DFT results

compound & space group & system & functional & remark & mean in-plane stress, positive in tension [GPa] \\
\hline
BaRh3Sn2 & P6/mmm & -2% biaxial strain parallel to (11-20) & r2SCAN meta-GGA & - & -5.085 \\
2H-BaNiO3 & P6_3/mmc & +2% biaxial strain parallel to (0001) & r2SCAN meta-GGA & - & 4.064 \\
CrRhNi2 & F222 & +1.2% biaxial strain parallel to (001) & MACE-MPA-0 (machine-learned potential) & - & 3.530 \\
ordered Mo0.25W0.75Te2 & Imm2 & +2% biaxial (010) strain at constant perpendicular cell length & rev-vdW-DF2 & - & 2.924 \\
Ni2GeSi & P4/nmm & -3% biaxial strain in the (001) plane & DFT (PBEsol) & - & -9.417 \\
C17H15NO4 & P1 & +2% biaxial strain in the (001) plane & r²SCAN+D3(BJ) & - & 0.163 \\
W3CrO12 & Cm & +3% biaxial (001) strain at constant perpendicular cell length & r2SCAN meta-GGA & - & 6.836 \\
Mg4SiGeO8 & F-43m & +1.5% biaxial (001) strain at constant perpendicular cell length & r2SCAN meta-GGA & - & 6.096 \\
In3AlGaPAs4 & C2 & -1.5% biaxial strain parallel to (100) & HSE06 hybrid DFT & doubtful: the result may have an error that comes from the set-up or the analysis & -1.206 \\
V7Rh & I4/mmm & -2% biaxial strain parallel to (001) & r2SCAN meta-GGA & - & -7.652 \\
Sr2CuPd3P4 & P-4m2 & -1.5% biaxial strain in the (001) plane & DFT (PBEsol) & - & -2.245 \\
Sc2ZnSb4 & P-4m2 & -0.8% biaxial strain parallel to (001) & DFT (PBEsol) & - & -0.913 \\
SrCu2O2 & I41/amd & +1.5% biaxial strain in the (100) plane & DFT (PBEsol) & doubtful & 2.580 \\